DFT results

Formula & Space group & Method & Result \\
\hline
Rb4Y3PuO8 & R-3m & r2SCAN+U & electric field gradient (EFG) Vzz at yttrium nuclei 8.86 ×10²¹ V/m²; asymmetry parameter of the electric field gradient at Y 0.17 \\
AgAl & Pmmn & r²SCAN & electric field gradient (EFG) Vzz at silver nuclei -2.81 ×10²¹ V/m²; asymmetry parameter of the electric field gradient at Ag 0.21; electric field gradient (EFG) Vzz at aluminum nuclei -1.30 ×10²¹ V/m²; asymmetry parameter of the electric field gradient at Al 0.81; Al NQCC (absolute value) 4.60 MHz; highest Al NQR frequency 1.25 MHz \\
Ba3LaInO6 & R-3c & r²SCAN & electric field gradient (EFG) Vzz at barium nuclei 8.41 ×10²¹ V/m²; asymmetry parameter of the electric field gradient at Ba 0.28; Ba NQCC (absolute value) 48.0 MHz; highest Ba NQR frequency 24.3 MHz; electric field gradient (EFG) Vzz at lanthanum nuclei -31.7 ×10²¹ V/m²; asymmetry parameter of the electric field gradient at La 0.00 \\
Ca4AuGa & C2/c & r²SCAN & electric field gradient (EFG) Vzz at gallium nuclei 5.61 ×10²¹ V/m²; asymmetry parameter of the electric field gradient at Ga 0.42; Ga NQCC (absolute value) 23.2 MHz; highest Ga NQR frequency 11.9 MHz \\
MgRuF6 & R-3 & r²SCAN & electric field gradient (EFG) Vzz at magnesium nuclei -0.53 ×10²¹ V/m²; asymmetry parameter of the electric field gradient at Mg 0.28; Mg NQCC (absolute value) 2.54 MHz; highest Mg NQR frequency 0.750 MHz; electric field gradient (EFG) Vzz at ruthenium nuclei 25.1 ×10²¹ V/m²; asymmetry parameter of the electric field gradient at Ru 0.04 \\
GeNb2Se4 & P21/c & r2SCAN+rVV10 & electric field gradient (EFG) Vzz at germanium nuclei -24.2 ×10²¹ V/m²; asymmetry parameter of the electric field gradient at Ge 0.57; Ge NQCC (absolute value) 115 MHz; highest Ge NQR frequency 18.6 MHz \\
Tl2ZrCl5F & I4mm & r2SCAN+rVV10 & electric field gradient (EFG) Vzz at thallium nuclei 3.70 ×10²¹ V/m²; asymmetry parameter of the electric field gradient at Tl 0.04; electric field gradient (EFG) Vzz at zirconium nuclei -9.20 ×10²¹ V/m²; asymmetry parameter of the electric field gradient at Zr 0.00; Zr NQCC (absolute value) 39.1 MHz; highest Zr NQR frequency 11.7 MHz \\
Sr2Ag3Al & Cm & r²SCAN & electric field gradient (EFG) Vzz at aluminum nuclei 1.21 ×10²¹ V/m²; asymmetry parameter of the electric field gradient at Al 0.64; Al NQCC (absolute value) 4.29 MHz; highest Al NQR frequency 1.20 MHz \\
TaFeRu2 & P4/mmm & r²SCAN & electric field gradient (EFG) Vzz at tantalum nuclei 5.20 ×10²¹ V/m²; asymmetry parameter of the electric field gradient at Ta 0.00; Ta NQCC (absolute value) 399 MHz; highest Ta NQR frequency 85.5 MHz; electric field gradient (EFG) Vzz at iron nuclei -0.91 ×10²¹ V/m²; asymmetry parameter of the electric field gradient at Fe 0.00 \\
Mg2NbB6 & P6/mmm & r²SCAN & electric field gradient (EFG) Vzz at magnesium nuclei 0.14 ×10²¹ V/m²; asymmetry parameter of the electric field gradient at Mg 0.00; Mg NQCC (absolute value) 0.669 MHz; highest Mg NQR frequency 0.201 MHz; electric field gradient (EFG) Vzz at niobium nuclei 5.25 ×10²¹ V/m²; asymmetry parameter of the electric field gradient at Nb 0.00 \\
CaMg6Al & Amm2 & r²SCAN & electric field gradient (EFG) Vzz at calcium nuclei -0.35 ×10²¹ V/m²; asymmetry parameter of the electric field gradient at Ca 0.37; Ca NQCC (absolute value) 0.347 MHz; highest Ca NQR frequency 0.073 MHz; electric field gradient (EFG) Vzz at aluminum nuclei -2.13 ×10²¹ V/m²; asymmetry parameter of the electric field gradient at Al 0.43 \\
CsRb2AuO2 & Pnma & r2SCAN+rVV10 & electric field gradient (EFG) Vzz at cesium nuclei -9.42 ×10²¹ V/m²; asymmetry parameter of the electric field gradient at Cs 0.48; Cs NQCC (absolute value) 0.782 MHz; highest Cs NQR frequency 0.163 MHz; electric field gradient (EFG) Vzz at rubidium nuclei 8.87 ×10²¹ V/m²; asymmetry parameter of the electric field gradient at Rb 0.66 \\
MgIn2Al & P4mm & r²SCAN & electric field gradient (EFG) Vzz at magnesium nuclei 0.13 ×10²¹ V/m²; asymmetry parameter of the electric field gradient at Mg 0.00; Mg NQCC (absolute value) 0.630 MHz; highest Mg NQR frequency 0.189 MHz; electric field gradient (EFG) Vzz at aluminum nuclei -0.39 ×10²¹ V/m²; asymmetry parameter of the electric field gradient at Al 0.00 \\
NiTcF6 & R-3 & r2SCAN+U & electric field gradient (EFG) Vzz at nickel nuclei -0.195 ×10²¹ V/m²; asymmetry parameter of the electric field gradient at Ni 0.00; Ni NQCC (absolute value) 0.765 MHz; highest Ni NQR frequency 0.382 MHz; electric field gradient (EFG) Vzz at technetium nuclei -0.69 ×10²¹ V/m²; asymmetry parameter of the electric field gradient at Tc 0.00 \\
Sr2MgRh2 & P4/mbm & r²SCAN & electric field gradient (EFG) Vzz at strontium nuclei -8.92 ×10²¹ V/m²; asymmetry parameter of the electric field gradient at Sr 0.12; Sr NQCC (absolute value) 65.8 MHz; highest Sr NQR frequency 11.0 MHz; electric field gradient (EFG) Vzz at magnesium nuclei 2.63 ×10²¹ V/m²; asymmetry parameter of the electric field gradient at Mg 0.00 \\
CUBICON-type Na3VP3O9N & - & r2SCAN+U & electric field gradient (EFG) Vzz at nitrogen nuclei -7.75 ×10²¹ V/m²; asymmetry parameter of the electric field gradient at N 0.00; N NQCC (absolute value) 3.83 MHz; highest N NQR frequency 2.87 MHz \\